Simulation summary

* SiH2(NHtBu)2 adsorbed on bare Ta(110), not dissociated, surface concentration 0.81E14 cm-2: r²SCAN+rVV10 (remark: at best metastable, as a reacted form is lower in r2SCAN+rVV10) shortest bond from adsorbate Si to surface Ta 2.58 Å, shortest bond from adsorbate N to surface Ta 2.42 Å, shortest bond from adsorbate H to surface Ta 1.90 Å, largest change in Si-H bond length on adsorption 0.160 Å, largest change in Si-N bond length on adsorption 0.110 Å, largest change in C-N bond length on adsorption 0.041 Å